Calculated properties

[HSE06 (relaxed in HSE06)] substitutional Cl at the O site in a-InGaZnO with In:Ga:Zn = 3:2:1, at an O site originally bonded to Ga at 1.88 Å, Ga at 1.89 Å, In at 2.25 Å, In at 2.29 Å, Fermi level at the conduction band minimum, against ½Cl2 and ½O2 (remark: a learned potential made the glass; not checked against measurements; one site in one model; includes a lasting rearrangement of the glass): charged-state formation energy (q = +1) = 2.20 eV